amorphous HfO2 with 6.7 OH/nm², reaction HfCl4 → HfCl3* + Cl* at a full inhibitor layer of benzoic acid (bound by PhCOOH + OH* → C7H5O2* + H2O; 5.0 per nm²), less one molecule per cell,, lateral cell area: 1.19 nm²
functional: HSE06-D3(BJ)//r²SCAN+rVV10
remark: not checked against measurements; one patch of a glass that a learned potential made
ΔE, separated reactants → adsorbed products: -0.88 eV